DFT results

At the RPBE level, the (110) surface plane of alpha-WSi2 shows a RPBE adsorption energy of O of -0.65 eV, a CO adsorption energy (RPBE) of -1.86 eV and a RPBE-calculated ΔE_ads(O) − ΔE_ads(CO) of 1.21 eV.
At the RPBE level, the (0001) surface plane of Fe2Co3Ge (P-3m1) shows a RPBE adsorption energy of O of -0.056 eV.
According to RPBE, the (201) surface plane of Ti2ReB2 (P4/mbm) has a RPBE adsorption energy of O of -1.944 eV.
At the RPBE level, Ca3Cu4Sn4 (Immm) shows a RPBE adsorption energy of O of -0.79 eV, a CO adsorption energy (RPBE) of -0.70 eV and a RPBE-calculated ΔE_ads(O) − ΔE_ads(CO) of -0.10 eV.
At the RPBE level, Er2Cu3Si (Pmm2) shows a RPBE adsorption energy of O of -2.16 eV, a CO adsorption energy (RPBE) of -1.11 eV and a RPBE-calculated ΔE_ads(O) − ΔE_ads(CO) of -1.04 eV.
According to RPBE, the (10-10) surface plane of AcTiGe3 (P63/mmc) has a RPBE adsorption energy of O of -0.694 eV.
At the RPBE level, the (111) surface plane of Cu6InO8 (Fm-3m) shows a RPBE adsorption energy of O of 2.98 eV, a RPBE adsorption energy of Cl of -0.06 eV and a DFT-RPBE ΔΔE_ads(O − Cl) of 3.04 eV.
According to RPBE, the (100) surface plane of Tb4Pt3Zn (Pmm2) (slab: large) has a RPBE adsorption energy of O of -2.76 eV.
At the RPBE level, ScTi5N4 (C2/m) shows a RPBE adsorption energy of O of -2.968 eV.
At the RPBE level, the (001) surface of C11b NbSi2 (I4/mmm) (slab: large) shows a RPBE adsorption energy of O of 0.02 eV.
At the RPBE level, the (001) surface of NdMnSi (P4/nmm) shows a RPBE adsorption energy of O of -1.49 eV, a RPBE adsorption energy of N of -1.05 eV and a DFT-RPBE ΔΔE_ads(N − O) of 0.442 eV.
According to RPBE, the (10-10) surface plane of ScNi5 (P6/mmm) has a RPBE adsorption energy of O of -1.754 eV.